Simulation summary

3C-SiC (space group F-43m), C on Si's site next to N on C's site, 3C polytype, charge 0, spin 1/2, about C3v symmetry, nucleus: C with 4 Si at 1.88 to 1.89 Å, 5.12 Å from the atom with the most spin by r²SCAN on HSE06 geometries (remark: in a test radical the isotropic part was over 25% off the all-electron value) -> isotropic HFCC for ¹³C 10.6 MHz, dipolar part of the ¹³C hyperfine interaction, (A∥ − A_iso)/2 0.11 MHz
C (space group Fd-3m), Al on C's site next to interstitial C, charge 0, spin 1/2, about C1 symmetry, nucleus: C with 4 C at 1.33 to 1.48 Å, part of the defect, 1.33 Å from the atom with the most spin by DD-PBE0 on HSE06 geometries -> isotropic HFCC for ¹³C -21.7 MHz, dipolar part of the ¹³C hyperfine interaction, (A∥ − A_iso)/2 -2.99 MHz, ∫(ρ↑ − ρ↓) dV over the atom's Voronoi cell 0.008 electrons